{"formula": "bare Co(0001) surface", "case": "bis(ethylcyclopentadienyl)ruthenium adsorbed on a full inhibitor layer of butanal (bound by butanal → C4H7O* + ½ H2; 6.1 per nm²), less one molecule per cell,, 1.47 nm² cell", "xc": "r2SCAN+rVV10", "remark": "the reference layer relaxed to a lower form", "minimum C(molecule)–H(inhibitor) distance [angstrom]": 2.61, "height of the precursor's Ru relative to the undisturbed layer's topmost non-H atom [angstrom]": 2.9, "q_Bader of the adsorbed molecule [e]": 0.01}